r2SCAN+U predicts that bismuth nickel oxide (BiNiO3) (R3) has an O 2p orbital occupancy per atom of 5.0 and a normalized first moment of the occupied O 2p projected density of states about EF of -3.11 eV.
r²SCAN predicts that Hf3NiIr2Zn2Al (Amm2) has a Hf 5d orbital occupancy per atom of 3.2, a normalized first moment of the occupied Hf 5d projected density of states about EF of -2.82 eV, a Ni 3d orbital occupancy per atom of 8.9, a normalized first moment of the occupied Ni 3d projected density of states about EF of -1.93 eV, an Ir 5d orbital occupancy per atom of 8.0 and a normalized first moment of the occupied Ir 5d projected density of states about EF of -3.36 eV.
r2SCAN+rVV10 gives Ba4MnSb4 (P42/nmc) a Sb 5p orbital occupancy per atom of 4.6 and a normalized first moment of the occupied Sb 5p projected density of states about EF of -1.14 eV.
r2SCAN+U gives RbCe2Br6 (C2/c) a Rb 4p orbital occupancy per atom of 6.0, a mean energy of the filled rubidium 4p states measured from the valence band edge of -13.21 eV, a Ce 5d orbital occupancy per atom of 1.2, a mean energy of the filled cerium 5d states measured from the valence band edge of -5.50 eV, a Ce 4f orbital occupancy per atom of 1.5 and a mean energy of the filled cerium 4f states measured from the valence band edge of -0.85 eV.
r²SCAN predicts that rubidium metazirconate (Rb2ZrO3) (Cmcm) has a Rb 4p orbital occupancy per atom of 6.0, a mean energy of the filled rubidium 4p states measured from the valence band edge of -9.64 eV, a Zr 4d orbital occupancy per atom of 2.0, a mean energy of the filled zirconium 4d states measured from the valence band edge of -2.03 eV, an O 2p orbital occupancy per atom of 5.1 and a mean energy of the filled oxygen 2p states measured from the valence band edge of -1.19 eV.
r²SCAN predicts that Ca8Zn2Sn (Imm2) has a Zn 3d orbital occupancy per atom of 10, a normalized first moment of the occupied Zn 3d projected density of states about EF of -6.90 eV, a Sn 5s orbital occupancy per atom of 1.8, a normalized first moment of the occupied Sn 5s projected density of states about EF of -7.33 eV, a Sn 5p orbital occupancy per atom of 4.5 and a normalized first moment of the occupied Sn 5p projected density of states about EF of -1.91 eV.
r²SCAN gives ScIrPtAl (F-43m) a Sc 3d orbital occupancy per atom of 1.9, a normalized first moment of the occupied Sc 3d projected density of states about EF of -3.50 eV, an Ir 5d orbital occupancy per atom of 8.1, a normalized first moment of the occupied Ir 5d projected density of states about EF of -3.17 eV, a Pt 5d orbital occupancy per atom of 9.0 and a normalized first moment of the occupied Pt 5d projected density of states about EF of -4.25 eV.
r2SCAN+rVV10 gives Pt2AuBi8 (C2/m) a Pt 5d orbital occupancy per atom of 9.0, a normalized first moment of the occupied Pt 5d projected density of states about EF of -3.53 eV, an Au 5d orbital occupancy per atom of 9.6, a normalized first moment of the occupied Au 5d projected density of states about EF of -4.98 eV, a Bi 6s orbital occupancy per atom of 1.9 and a normalized first moment of the occupied Bi 6s projected density of states about EF of -10.93 eV.
r²SCAN predicts that ScPdCuZn (F-43m) has a Zn 3d orbital occupancy per atom of 10 and a normalized first moment of the occupied Zn 3d projected density of states about EF of -7.23 eV.
r²SCAN gives Sc6Ag5Ga (Cmmm) a Ga 4p orbital occupancy per atom of 3.0 and a normalized first moment of the occupied Ga 4p projected density of states about EF of -2.16 eV.
r²SCAN gives Cu4Au3In (Pmma) a Cu 3d orbital occupancy per atom of 9.8, a normalized first moment of the occupied Cu 3d projected density of states about EF of -2.79 eV, an Au 5d orbital occupancy per atom of 9.7, a normalized first moment of the occupied Au 5d projected density of states about EF of -4.96 eV, an In 5s orbital occupancy per atom of 1.4 and a normalized first moment of the occupied In 5s projected density of states about EF of -6.42 eV.
r²SCAN predicts that Pt5AgAs (P4/mmm) has an As 4p orbital occupancy per atom of 3.4 and a normalized first moment of the occupied As 4p projected density of states about EF of -5.73 eV.
r2SCAN+rVV10 predicts that Ba5ZnI4 (I4/m) has a Ba 5p orbital occupancy per atom of 6.0, a normalized first moment of the occupied Ba 5p projected density of states about EF of -14.90 eV, a Zn 3d orbital occupancy per atom of 10, a normalized first moment of the occupied Zn 3d projected density of states about EF of -7.04 eV, an I 5p orbital occupancy per atom of 5.7 and a normalized first moment of the occupied I 5p projected density of states about EF of -5.46 eV.
r²SCAN gives Sr8AgSn2 (C2/m) an Ag 4d orbital occupancy per atom of 9.9, a normalized first moment of the occupied Ag 4d projected density of states about EF of -4.69 eV, a Sn 5s orbital occupancy per atom of 1.8, a normalized first moment of the occupied Sn 5s projected density of states about EF of -7.09 eV, a Sn 5p orbital occupancy per atom of 4.4 and a normalized first moment of the occupied Sn 5p projected density of states about EF of -1.65 eV.
r2SCAN+U gives Yb2Be2NiSi2O10 (P21/c) a Si 3p orbital occupancy per atom of 0.9, a mean energy of the filled silicon 3p states measured from the valence band edge of -5.11 eV, an O 2p orbital occupancy per atom of 5.1 and a mean energy of the filled oxygen 2p states measured from the valence band edge of -3.26 eV.
r²SCAN predicts that Pu5Ir3 (I4/mcm) has a Pu 6d orbital occupancy per atom of 2.3, a normalized first moment of the occupied Pu 6d projected density of states about EF of -2.65 eV, a Pu 5f orbital occupancy per atom of 5.3, a normalized first moment of the occupied Pu 5f projected density of states about EF of -1.22 eV, an Ir 5d orbital occupancy per atom of 7.8 and a normalized first moment of the occupied Ir 5d projected density of states about EF of -2.93 eV.